First-principles data

[LDA (VWN)] Pb7Sn3 (C2/m): density of states within about 0.2 eV of the Fermi level = 0.495 states/eV per atom
[TM] Mg6Pd2Zn (P-3m1): density of states within about 0.2 eV of the Fermi level = 0.301 states/eV per atom